| compound | symmetry | functional | average discharge voltage to a 0.05 V cutoff vs. Li metal [V] | specific capacity for lithium down to 0.05 V [mAh/g] | volumetric change when discharged against lithium to a 0.05 V cut-off [%] |
|---|---|---|---|---|---|
| FeCu₆O₈ | No. 225 | r2SCAN | 1.81 | 901 | 75 |
| Cu3ScTi3O9 | P3 | r2SCAN | 0.94 | 738 | 53 |